GGA-PBEsol predicts that C impurity in the (111) Σ7 twist grain boundary of FCC Cu (1 solute atom per 1.16 nm²) (remark: the same calculation in r2SCAN missed its lab check) has a solute binding energy at the most stable site relative to an interstitial site in bulk Cu, negative if bound of -0.58 eV.